Simulation summary

| Crystal | Space group | Functional | Result |
|---|---|---|---|
| Ti3SnO7 | P21/m | DFT (r2SCAN) | ρ_calc 4.71 g/cm^3; E_hull (compound itself excluded from the hull) 36 meV/atom; cohesive energy Ec 6.32 eV/atom |
| RaSnSeS2 | Pnma | HSE06+D3 | theoretical lowest direct bandgap 1.59 eV; theoretical fundamental gap including spin–orbit effects 1.19 eV; ρ_calc 6.32 g/cm^3; E_hull (compound itself excluded from the hull) 4 meV/atom |